Simulation summary

crystal & space group & case & method & remark & result \\
\hline
Si-I & - & substitutional Sn neighboring substitutional Te, charge +1, spin 1/2, about C3v symmetry, nucleus: Si with 4 Si at 2.35 to 2.36 Å, 3.62 Å from the atom with the most spin, mean of 6 alike & PBEsol on HSE06 geometries & probably depends on the cell's size & net spin on the atom (in its Voronoi cell) 0.010 electrons \\
oxygen vacancy in amorphous mixed Ga–Zn oxide, metal ratio Ga:Zn = 1:1 & - & mean over sites & HSE06 (relaxed in HSE06) & a learned potential made the glass; not checked against measurements; the RPA puts such levels lower in energy & transition level below conduction band (+2/0) 0.38 eV; transition level below conduction band (+2/0, after any downhill hop at each charge) 0.19 eV \\
the aqueous oxidation of the Si-Si bond of SiF3-SiH2PH2 (a cluster model of phosphorus-doped silicon) by H2O2 & - & 3 further explicit waters, etchant at 1 mol/L, multistep oxidation & r2SCAN-D4/SMD//B3LYP-D4 & this method missed its lab check; the change with temperature is unreliable & log10 of the Eyring rate per bond in s⁻¹ (80 °C, 1 mol/L of etchant) 6.6 \\
4H-SiC & - & Be substituting for Si neighboring Be substituting for Si, 4H polytype, charge -1, spin 1/2, on the hexagonal site of Si and the hexagonal site of Si, about C1 symmetry, nucleus: C with 1 Be at 1.80 Å and 3 Si at 1.84 to 1.86 Å, 3.21 Å from the atom with the most spin & HSE & - & isotropic ¹³C hyperfine coupling a 14.5 MHz; axial ¹³C hyperfine coupling b (A∥ = a + 2b) 6.67 MHz; net spin on the atom (in its Voronoi cell) 0.062 electrons; net s spin on the atom (in its PAW sphere) 0.003 electrons; net p spin on the atom (in its PAW sphere) 0.037 electrons \\
zinc blende GaAs & #216 & Ga on the As site neighboring Ga on the As site, charge +1, spin 1/2, about Cs symmetry, nucleus: Ga with 3 As at 2.44 to 2.46 Å and 1 Ga at 2.56 Å, 2.56 Å from the atom with the most spin, mean of 2 alike & HSE & the ground state is unsure & net spin on the atom (in its Voronoi cell) 0.143 electrons; net s spin on the atom (in its PAW sphere) 0.013 electrons; net p spin on the atom (in its PAW sphere) 0.104 electrons; net d spin on the atom (in its PAW sphere) 0.011 electrons \\
a-InGaZnO4 (cooling rate 270 K/ps) & - & O atom (neighbours Zn at 1.91 Å (which has 4 O), In at 2.10 Å (5 O), Zn at 2.14 Å (5 O), In at 2.31 Å (5 O)), defect-free, quenched sample 7, 1 eV broadening, energy scale calibrated to ZnO's measured peak & r2SCAN with a full core hole & not checked against measurements; a learned potential made the glass & peak cross-section of the O K-edge absorption (1st of 2 peaks) 1.00 Mb; peak cross-section of the O K-edge absorption (2nd of 2 peaks) 0.74 Mb \\
Al(CH3CH(CH2)CH3)3 adsorbed on Al/Sc-terminated Al3Sc(111) precovered with 6.9 Br per nm² & - & 2.03 nm² cell & rev-vdW-DF2 & this method missed its lab check on clean surfaces; it binds differently on the clean surface & change in adsorption energy from the clean surface (positive if weaker) 0.80 eV \\
decomposition of chemisorbed or physisorbed CH3CH2CH2 to surface-bound CH3CHCH2 and H on Co/Si-terminated CoSi2(110) & - & - & rev-vdW-DF2 & this method missed its lab check & activation barrier from the adsorbed reactant 0.69 eV \\
second TS of Ti-O bond breaking in the Ti-silicate model cluster Ti(OH)3-OSi(OH)3 by H3PO4 in aqueous solution & - & 3 further explicit waters, etchant at 1 mol/L, a path on which the metal first binds the new group; at this point: Ti-O forms & B3LYP-D4/C-PCM & - & Ti-O distance (bond to the leaving group) 1.800 Å; magnitude of the imaginary frequency 79 cm-1; Ti-O distance (forming bond) 3.113 Å; angle between the forming bond and the bond to the leaving group 84 degrees \\
argon grain-boundary diffusion along the CSL Σ5 (310)[001] symmetric tilt boundary in face-centred cubic rhodium & - & - & GGA-PBEsol & the same calculation in r2SCAN missed its lab check & migration barrier of the pair of substitutional Ar and a vacancy on Rh sites (along [001]) 2.04 eV; migration barrier of the pair of substitutional Ar and a vacancy on Rh sites (along [1-30]) 2.27 eV; migration barrier of the Ar interstitial or interstitialcy (along [1-30]) 1.55 eV \\
cubic BAs & #216 & in shear on (110) along [1-10], other stresses relaxed & r²SCAN & - & strain normal to the plane (at 42% shear strain) -7.1 %; strain normal to the plane (at 45.5% shear strain) -8.3 %; strain normal to the plane (at 49% shear strain) -9.5 % \\
interstitial H near the interfaces of the Si(001)/SiO2/ZrO2 stack & - & 0.4 Å into the amorphous ZrO2 from interface 2, the first interface of SiO2 with ZrO2, bonded to 1 O at charge +1, bonded to 2 Zr at charge -1, Fermi level at the VBM of Si, against H2 molecules & HSE & one site in one model; includes a wider rearrangement of the stack; not checked against measurements & formation energy (charge +1) -0.50 eV \\